Simulation summary

With r2SCAN meta-GGA, we obtain for K4PbO4 (P-421c) a density of 4.01 g/cm³, an energy above competing phases of 29 meV/atom and a cohesive energy of 3.33 eV/atom. With r2SCAN meta-GGA, we obtain for Gd4Ni4Si7 (Cmcm) a density of 6.98 g/cm³, an energy above competing phases of 16 meV/atom, a cohesive energy of 5.33 eV/atom and a states at Fermi level of 0.40 per eV per atom. Calculations on NaCuFe2Se3S (Cm) with r2SCAN meta-GGA yield a density of 4.05 g/cm³, an energy above competing phases of 30 meV/atom and a cohesive energy of 3.70 eV/atom. Experimentally, AlAsO4 (P3121) has a density of 3.32 g/cm³ (alarsite). With DFT (PBE), we obtain for AlAsO4 (P3_121) a density of 3.16 g/cm³, an energy above competing phases of 5 meV/atom and a cohesive energy of 5.12 eV/atom. With r²SCAN+rVV10, we obtain for CsNaTe (P4/nmm) a density of 3.97 g/cm³, an energy above competing phases of -51 meV/atom and a cohesive energy of 2.71 eV/atom. Calculations on TlLuCo2O6 (Pmc21) with r2SCAN meta-GGA yield a density of 9.66 g/cm³ and a cohesive energy of 5.08 eV/atom. Measurements on BiOBr (P4/nmm) find a density of 8.08 g/cm³ (288 K). Calculations on tetragonal BiOBr (P4/nmm) with r2SCAN meta-GGA yield a density of 7.70 g/cm³, an energy above competing phases of -69 meV/atom and a cohesive energy of 3.37 eV/atom. With DFT (PBE), we obtain for Li3MnF5 (Cmc2_1) a density of 2.74 g/cm³, an energy above competing phases of 33 meV/atom and a cohesive energy of 4.33 eV/atom. In experiments on V2O5 (Pmmn), the density is 3.36 g/cm³ (293 K) and the cohesive energy is 5.6292 eV per atom (0 K). With r2SCAN meta-GGA, we obtain for V2O5 (I213) a density of 1.52 g/cm³, an energy above competing phases of 72 meV/atom and a cohesive energy of 5.77 eV/atom. Calculations on EuAsO2I (Cmcm) with r2SCAN meta-GGA yield a density of 6.23 g/cm³, an energy above competing phases of 99 meV/atom and a cohesive energy of 4.26 eV/atom. With r²SCAN+rVV10, we obtain for Sr4Bi2O (I4/mmm) a density of 5.97 g/cm³, an energy above competing phases of -72 meV/atom and a cohesive energy of 3.98 eV/atom. With DFT (PBE), we obtain for SrBeF4 (P4/nbm) a density of 3.73 g/cm³, an energy above competing phases of 37 meV/atom and a cohesive energy of 5.25 eV/atom. With r²SCAN+rVV10, we obtain for Cs2PbCdF6 (Fm-3m) a density of 5.87 g/cm³, an energy above competing phases of 4 meV/atom and a cohesive energy of 3.86 eV/atom. In the lab, FeF2 (P42/mnm) shows a cohesive energy of 4.29 eV per atom (heats of formation). In the lab, FeF2 (rutile, P42/mnm) shows a density of 4.28 g/cm³. Calculations on FeF2 (P-3m1) with r²SCAN+rVV10 yield a density of 4.37 g/cm³, an energy above competing phases of 121 meV/atom and a cohesive energy of 4.50 eV/atom. With r2SCAN meta-GGA, we obtain for Ta2NiH (I4/mcm) a density of 14.37 g/cm³, a cohesive energy of 5.98 eV/atom and a states at Fermi level of 0.55 per eV per atom. Calculations on FeCrSiO5 (C2/c) with PBE+U yield a density of 3.94 g/cm³.